We ran PBEsol on rescaled r2SCAN geometries on Hᵢ migration in NiSi [Pnma, orthorhombic] (remark: not checked against measurements) and found that its migration energy for three-dimensional diffusion excluding zero-point energy is 0.46 eV and its energy barrier to diffusion in 3D with zero-point vibrational energy from r2SCAN is 0.45 eV.